Compound  Symmetry  Case  Theory  Remark  Result
silver mercury indium selenide AgHg2InSe4  Cm, #8  -  the study of doping limits (r2SCAN, against HSE06's band edges)  -  n-type pinning energy below the CBM -0.56 eV; lowest Fermi level attainable by p-type doping, referenced to the VBM 0.24 eV; larger of the n-type and p-type doping limits 0.24 eV
CdZn3Ge4N8  P1  -  r2SCAN+U, scaled to measurement  -  Mn²⁺ emission energy (r2SCAN+U) 2.25 eV
CaZn15Si16As16P16  C2  -  r2SCANh  -  computed band gap 1.9 eV
antiperovskite ClLi3O  -  -  HSE06  -  computed smallest direct gap 6.44 eV
AgS2  P21/c  -  r2SCAN+rVV10  -  V/N 22 Å³/atom
Ag4SnSe5  P21/c  (210) surface  r2SCAN+rVV10  perhaps lowered by a distortion  surface formation energy 0.4 J/m2
barium strontium molybdenum oxide Ba2SrMoO6  C2/m, #12  -  HSE06  -  computed smallest direct gap 3.66 eV; computed band gap including spin-orbit coupling 3.53 eV
barium tin oxide Ba2Sn3O8  C2/m, #12  -  G0W0@r2SCAN (with r2SCAN's spin-orbit coupling added)  -  computed direct QP gap (G₀W₀+SOC) 4.99 eV; computed difference between the direct and fundamental band gaps (G0W0+SOC) 0.56 eV